BaOsCl6 (R-3m) | r2SCAN+rVV10 | ab-plane hole mass 44 m0 | m_h* (∥ c) 28 m0
La2CoPdO6 (R-3) | r2SCAN+U | ab-plane hole mass 1.7 m0 | m_h* (∥ c) 2.1 m0
GaTaO4 (Cmmm) | r²SCAN | a-axis hole effective mass 1.7 m0 | hole effective mass along the b axis 1.9 m0 | m_h* (∥ c) 1.9 m0
MgCr3O9 (Cc) | r2SCAN+U | valence-band hole effective mass at an angle of 8° to the reciprocal axis c* 38 m0
RbKNaCl3 (P21/m) | r2SCAN+rVV10 | a-axis hole effective mass 0.72 m0 | hole effective mass along the b axis 36 m0
Mn2AlCr3S8 (R-3m) | r²SCAN | ab-plane hole mass 1.8 m0 | m_h* (∥ c) 9.2 m0
C7H24NNaO5S2 (P-1) | r2SCAN+rVV10 | hole effective mass m_h* at 6° from [010] 16 m0
K3ScU2Se6 (C2/m) | r2SCAN+rVV10 | hole effective mass along the b axis 1.4 m0 | a-axis hole effective mass 1.4 m0
SrCa3Hf4O12 (Pm) | r²SCAN | hole effective mass along the b axis 1.8 m0 | m_h* (∥ c) 3.4 m0 | a-axis hole effective mass 4.1 m0
Tm5Re2O12 (C2/m) | r²SCAN | hole effective mass along the b axis 0.60 m0 | a-axis hole effective mass 3.7 m0 | m_h* (⊥ ab plane) 50 m0
C7H7BO3 (Cc) | r2SCAN+rVV10 | valence-band hole effective mass at an angle of 9° to the reciprocal axis c* 2.6 m0 | hole effective mass m_h* at 9° from [100] 3.5 m0 | hole effective mass along the b axis 8.8 m0
C14H11NO (P-1) | r2SCAN+rVV10 | m_h* (19° from b*) 2.0 m0 | hole effective mass m_h* at 15° from [100] 14 m0